formula, case, functional, remark, electronic energy of the seventh transition state relative to the separated reactants (Si-N breaks) [kJ/mol], product complex (PC) electronic energy relative to infinitely separated reactants [kJ mol⁻¹]
aqueous Si–N bond cleavage in Si(NH2)3-NHSiH3 (Si3N4 cluster model) by H2O with the assistance of H2SO4, "3 further explicit waters, etchant at 1 mol/L, its parts already together, associative path", ωB97M-V/SMD//B3LYP-D4, this method missed its lab check, -192.1, -210.1